Computed values

rev-vdW-DF2 predicts that the band of the C-H stretch of CH bonded to two O (one mode per cell) at the reacting site after the step O-HfCl3* + HCOOH → O-HfCl2(O2CH)* + HCl (earlier: HfCl4 binds at O-H and loses Cl as HCl) on alpha-cristobalite SiO2 (101) surface carrying 4.9 × 10¹⁴ single silanols/cm² (lateral cell size 1.6 nm²) (remark: the product may have lower forms) has a mean length of the stretching bonds of 1.106 Å.